| formula | space group | method | ΔH$_f$ [eV/atom] | measured |
|---|---|---|---|---|
| Cd$_2$ZnSTe$_2$ | P3m1 | MACE-MPA-0+D3(BJ) (machine-learned potential) | -0.37 | - |
| Sr2HfTiO6 | P4/mmm | PW91 | -3.42 | - |
| Mg$_2$Cd$_3$S$_4$Se | R3m | PBE | -0.93 | - |
| η-AuSn4 | Ccce | r2SCAN | 0.03 | AuSn4 (phase not stated): formation enthalpy -9.25 kcal/mol, or -0.0802 eV/atom (298.15 K) |